| Compound | Symmetry | Case | Theory | Result |
|---|---|---|---|---|
| SnBeAg<sub>2</sub>Te<sub>4</sub> | I-4 | light: 520, lifetime: 1, gap: HSE06, bands: semilocal | a photovoltaic cell's simulation (drift-diffusion, with HSE06's gap and AMSET on r²SCAN's bands) | laser power converter efficiency at a wavelength of 520 nm 17.0 %; open-circuit voltage (V<sub>OC</sub>) at a laser wavelength of 520 nm 0.57 V; short-circuit responsivity under a 520 nm laser 399 mA/W; PV cell fill factor under monochromatic laser light at 520 nm 75 % |
| NbNaS<sub>6</sub> | Cc | - | a photovoltaic cell's simulation (drift-diffusion, with HSE06's gap and AMSET on r²SCAN's bands) | laser power converter efficiency at a wavelength of 520 nm 0.00 % |
| Zn<sub>2</sub>SiTe<sub>4</sub> | I-42m | - | a photovoltaic cell's simulation (drift-diffusion, with HSE06's gap and AMSET on r²SCAN's bands) | laser power converter efficiency at a wavelength of 520 nm 8.9 %; PV cell fill factor under monochromatic laser light at 520 nm 66 %; short-circuit responsivity under a 520 nm laser 122 mA/W; open-circuit voltage (V<sub>OC</sub>) at a laser wavelength of 520 nm 1.10 V |
| Tl<sub>2</sub>TeS<sub>3</sub> | Pnma | - | a photovoltaic cell's simulation (drift-diffusion, with HSE06's gap and AMSET on r²SCAN's bands) | laser power converter efficiency at a wavelength of 520 nm 40.5 %; PV cell fill factor under monochromatic laser light at 520 nm 85 %; short-circuit responsivity under a 520 nm laser 405 mA/W; open-circuit voltage (V<sub>OC</sub>) at a laser wavelength of 520 nm 1.18 V |
| AuInSe2 | Fdd2 | light: 520, lifetime: 1, gap: HSE06, bands: semilocal | a photovoltaic cell's simulation (drift-diffusion, with HSE06's gap and AMSET on r²SCAN's bands) | laser power converter efficiency at a wavelength of 520 nm 46.4 %; open-circuit voltage (V<sub>OC</sub>) at a laser wavelength of 520 nm 1.45 V; short-circuit responsivity under a 520 nm laser 405 mA/W; PV cell fill factor under monochromatic laser light at 520 nm 79 % |
| ZnSiAsP | Cc | light: 520, lifetime: 1, gap: HSE06, bands: semilocal | a photovoltaic cell's simulation (drift-diffusion, with HSE06's gap and AMSET on r²SCAN's bands) | laser power converter efficiency at a wavelength of 520 nm 7.1 %; open-circuit voltage (V<sub>OC</sub>) at a laser wavelength of 520 nm 1.15 V; short-circuit responsivity under a 520 nm laser 83 mA/W; PV cell fill factor under monochromatic laser light at 520 nm 74 % |
| Tl<sub>2</sub>GeS<sub>3</sub> | P-1 | light: 520, lifetime: 1, gap: G0W0, bands: semilocal | a photovoltaic cell's simulation (drift-diffusion, with G0W0's gap and AMSET on r²SCAN's bands) | laser power converter efficiency at a wavelength of 520 nm 0.00 % |
| bismuthinite (Bi2S3) | Pnma | light: 520, lifetime: 1, gap: HSE06, bands: semilocal | a photovoltaic cell's simulation (drift-diffusion, with HSE06's gap and AMSET on r²SCAN's bands) | laser power converter efficiency at a wavelength of 520 nm 36.7 %; open-circuit voltage (V<sub>OC</sub>) at a laser wavelength of 520 nm 1.06 V; short-circuit responsivity under a 520 nm laser 415 mA/W; PV cell fill factor under monochromatic laser light at 520 nm 83 % |